NbW2Se2Te4 [P3m1] | optPBE-vdW | volume: 26.3 Å³/atom
MnCo₅Sb [P4/mmm] | DFT-LDA | density of states within about 0.2 eV of the Fermi level: 1.201 states/eV per atom | spin polarisation near the Fermi level: 11.43 % | largest spin moment on one atom: 0.553 μB | magnetocrystalline anisotropy (positive for an easy axis): 0.002 meV/atom | magnetocrystalline anisotropy per volume (positive for an easy axis): 0.027 MJ/m³ | orbital moment of the most magnetic element: 0.009 μB
NdIr2Cd [Pmma] | DFT (PBEsol) | formation energy: -0.32 eV/atom
ordered CdGe₀.₅Si₀.₅N₂ [I-42m] | r2SCAN meta-GGA | volume: 12.4 Å³/atom
CrWMn₂Rh₁₂ [I4/mmm] | v2-sregTM | magnetic moment: 0.48 μB/atom
LaPtGa5 [P4/mmm] | PET-OMat-S (machine-learned potential) | lowest optical phonon at the zone centre (negative if imaginary): 61.73 cm⁻¹
Bi₂O₂Te [I4/mmm], uniaxial strain ∥ [110]: +0.5% | HSE06 hybrid DFT | theoretical band gap: 0.33 eV
Ag7Ga2 [P-3m1], +2% uniaxial strain along [0001] | SevenNet-0 (machine-learned potential) | energy relative to the unstrained cell: 1.202 meV/atom | uniaxial stress, positive in tension: 1.045 GPa
Ba₄Ta₂O₉ [P6₃/m], uniaxial strain ∥ [1-100]: +1.2% | DFT (PBEsol) | lowest optical phonon at the zone centre (negative if imaginary): 37.69 cm⁻¹ | mean electronic relative permittivity: 3.943 | long-wavelength refractive index (mean over directions): 1.986
Nb₅Sb [Cmmm] | optB88-vdW | density of states within about 0.2 eV of the Fermi level: 0.887 states/eV per atom
TaW2Pt [Fm-3m] | r2SCAN meta-GGA | formation energy: 0.22 eV/atom
ordered HfS₁.₅Se₀.₂₅Te₀.₂₅ [P3m1] | MS-B86bl | density of states within about 0.4 eV of the Fermi level: 0.194 states/eV per atom
Ti2CoPtSi2 [R3m] | vdW-DF-cx (remark: doubtful: it includes the strain energy of another functional's geometry) | formation energy: -0.50 eV/atom
HfTiCu₃ [P4mm] | r2SCAN meta-GGA (remark: doubtful: it includes the strain energy of another functional's geometry) | formation energy: -0.13 eV/atom
Bi₂YS₄Cl [C2/m] | HSE06 hybrid DFT | theoretical smallest direct gap: 2.828 eV
Ni₂Cu₃ [Immm], under biaxial strain of +1% in the (100) plane | MACE-MPA-0 (machine-learned potential) | energy relative to the unstrained cell: 2.044 meV/atom | mean in-plane stress, positive in tension: 2.811 GPa